Calculated properties

When a Sn–vacancy defect pair (Sn(Si)–V(Si)) in elemental silicon-I (spin-1 center with charge 0, near-D3d configuration) is calculated with PBEsol on HSE06 geometries (remark: such values missed their lab check; the ground state is unsure; not corrected for spin contamination; values under 150 MHz may be the supercell's), the zero-field splitting D (spin-spin part only) is 135 MHz and the size of the zero-field splitting E (spin-spin part only) is 0.00 MHz.